Computed values

| formula | space group | case | method | DOS within ~0.2 eV of EF [states/eV per atom] |
|---|---|---|---|---|
| Ca2Sn2AsP | P4mm | - | BEEF-vdW | 0.239 |
| Y3PBi2 (10-10) | P-3m1 | 14.6 Å film | r²SCAN | 0.356 |